[r²SCAN+rVV10] tetragonal CuNiTe2 (space group P-4m2, tetragonal): reflectivity for light of wavelength 450 nm = 38 %, reflectivity for light of wavelength 550 nm = 38 %, reflectivity for light of wavelength 633 nm = 63 %, reflectivity for light of wavelength 650 nm = 66 %
[DFT-r2SCAN] rhombohedral Pd3Au2Zn2 (space group R-3m, rhombohedral): Pd–Zn nearest-neighbor distance = 2.51 angstrom, Pd–Au nearest-neighbor distance = 2.76 angstrom
[DFT-r2SCAN] hexagonal CoRh3 (space group P-6m2, hexagonal): net magnetization = 0.0 μB/atom
[DFT-r2SCAN] orthorhombic MgFeSn2 (space group Cmcm, orthorhombic): Fe spin moment magnitude (with SOC) = 2.29 Bohr magnetons
[DFT-r2SCAN] Mg2AgIn (space group I4/mmm): real part of the dielectric function at 633 nm = -24, ε2 at 633 nm = 23
[r²SCAN + spin-orbit coupling] tetragonal CaCd4F10 (space group I4/mmm, tetragonal): valence-band spin splitting = 0.00 meV, coefficient α of the SOC-induced valence-band spin splitting = 0.00 eV Å, spin splitting of the conduction band = 0.00 meV, SOC-induced spin-splitting parameter α (conduction band) = 0.00 eV Å
[r²SCAN+U] monoclinic K2NiRh2O6 (space group C2/m, monoclinic): formation enthalpy = -1.3 eV per atom
[r²SCAN+rVV10] monoclinic ZrSn2F8 (space group C2/m, monoclinic): energy above the convex hull = 50 meV atom⁻¹, cohesive energy Ec = 4.96 eV per atom, density = 4.34 g/cm³, formation enthalpy with spin-orbit coupling = -3.139 eV per atom